{"formula": "GaGeO3", "sg": "R-3, #148", "xc": "HSE06 with spin-orbit coupling where it matters, over all directions", "me* [m_e]": 0.75}
{"formula": "Mg3MoO6", "sg": "R3, #146", "xc": "HSE06 with spin-orbit coupling where it matters, over all directions", "me* [m_e]": 2.92}
{"formula": "Ho2O2Se", "sg": "P-3m1, #164", "xc": "r²SCAN", "me* [m_e]": 0.64}
{"formula": "orthorhombic LaGaO3", "sg": "Pnma", "xc": "HSE06 with spin-orbit coupling where it matters, over all directions", "me* [m_e]": 0.47}
{"formula": "HfO5Y2", "sg": "Cmcm, #63", "xc": "HSE06 with spin-orbit coupling where it matters, over all directions", "me* [m_e]": 0.52}
{"formula": "chalcopyrite silver aluminum selenide", "sg": "I-42d, #122", "xc": "r²SCAN+rVV10", "me* [m_e]": 0.17}
{"formula": "AuLaRaS3", "sg": "Cmcm, #63", "xc": "r²SCAN+rVV10, without spin-orbit coupling, over all directions", "me* [m_e]": 0.34}
{"formula": "strontium selenite", "sg": "P2_1/m, #11", "xc": "HSE06 with spin-orbit coupling where it matters, over all directions", "me* [m_e]": 1.73}
{"formula": "HfSnO4", "sg": "Cmmm", "xc": "HSE06 with spin-orbit coupling where it matters", "me* [m_e]": 0.37}
{"formula": "BaCu2O10PtSr2Y2", "sg": "Cm, #8", "xc": "r²SCAN+rVV10", "me* [m_e]": 11.72}
{"formula": "ilmenite-type MnO3Zn", "xc": "r²SCAN+rVV10", "me* [m_e]": 2.36}
{"formula": "orthorhombic lithium gallium selenide", "xc": "r²SCAN+rVV10", "me* [m_e]": 0.31}